Calculated properties

cubic GaAs(110) with a cubic AlAs(110) overlayer; r2SCAN+rVV10 with HSE06 band edges; valence offset (film less substrate): -0.64 eV; vs experiment: the interface of AlAs with GaAs: valence band offset 0.4 eV (GaAs's edge is the higher, GaAs-AlAs sequence; reverse sequence differs)
In0.3125Al0.6875N/In0.25Ga0.75N on In0.375Ga0.625N(0001); HSE06 + spin-orbit coupling; electron barrier from the first layer into the second: -0.533 eV; calculated first layer's gap: 2.948 eV; calculated second layer's gap: 2.187 eV
I41md NbP(101) on P21/m MoTe2(001); r2SCAN+rVV10; work of separation: 0.69 J/m²; shortest distance across: 2.77 Å; contact potential: -0.24 eV
film of tetragonal CdZnTe₂(100) [zincblende (110)] on orthorhombic GeS(001); r2SCAN+rVV10; work of separation: 0.20 J/m²; shortest distance across: 2.82 Å; interface dipole: 0.10 eV